Calculated properties

Formula	Symmetry	System	Functional	Remark	Formation energy [eV]
LiNa₄I₅	R3̄m	neutral vacant I site (Va_{I}) (site 2 of 3), relative to the pure elements, supercell of 30 atoms	HSE06	-	3.74
AuLa₂Ge	P4/mmm	neutral vacant Ge site (Va_{Ge}), relative to the pure elements, supercell of 32 atoms	BLYP	doubtful: it includes the strain energy of another functional's geometry	0.54
SnAgBa	P4/nmm	neutral vacant Ba site (Va_{Ba}), relative to the pure elements, supercell of 24 atoms	TM	doubtful: it includes the strain energy of another functional's geometry	3.13
Ag₂Ba₂AsSb	P6̄m2	neutral vacant As site (Va_{As}), relative to the pure elements, supercell of 24 atoms	PBEsol	-	2.98
SnCd₇S₂Se₆	P1	neutral vacant Cd site (Va_{Cd}) (site 5 of 7), relative to the pure elements, supercell of 32 atoms	r²SCAN+D3(BJ)-ATM	doubtful: it includes the strain energy of another functional's geometry	1.58
Sr₈AsP₅	I4̄	neutral H in an interstitial position (Hᵢ), relative to the pure elements, supercell of 28 atoms	PET-MAD-S 1.6 (machine-learned potential)	-	-0.55
Hf₃N₂O₃	Cmc2₁	neutral vacant N site (Va_{N}) (3-fold site), relative to the pure elements, supercell of 32 atoms	r²SCAN+D3(BJ)-ATM	doubtful: it includes the strain energy of another functional's geometry	5.11
CdMg₄Te₅	R3m	neutral vacant Te site (Va_{Te}) (site 3 of 5), relative to the pure elements, supercell of 30 atoms	PBEsol	-	3.47